First-principles data

formula; space group; case; method; result
Nb4AlSiN2; P-6m2, no. 187; -; DFT (r2SCAN); room-temperature resistivity 86.0 μΩ·cm
Cu2CdSnSSe3; Cm; +3% uniaxial strain along [010]; optPBE-vdW; "energy relative to the unstrained structure 3.896 meV atom⁻¹; axial stress under uniaxial loading (tensile positive) 1.678 GPa"